Calculations on the H–Ru pair (neutral atoms, isolated) (pair energy minus the sum of the isolated-atom energies, lowest state found) with scalar-relativistic Hartree-Fock (remark: not checked against measurements) yield an interaction energy (0.25 Å apart) of 583.4 eV, an interaction energy (0.3 Å apart) of 403.6 eV, an interaction energy (0.35 Å apart) of 287.2 eV, an interaction energy (0.4 Å apart) of 206.9 eV, an interaction energy (0.45 Å apart) of 150.2 eV and an interaction energy (0.5 Å apart) of 110.0 eV. With scalar-relativistic CCSD(T), we obtain for an isolated pair of neutral He and Sb atoms (lowest electronic state found, relative to the separate atoms) (remark: not checked against measurements) an interaction energy (0.8 Å apart) of 58.31 eV, an interaction energy (0.9 Å apart) of 37.12 eV, an interaction energy (1 Å apart) of 23.84 eV, an interaction energy (1.1 Å apart) of 15.57 eV, an interaction energy (1.2 Å apart) of 10.41 eV and an interaction energy (1.3 Å apart) of 7.196 eV.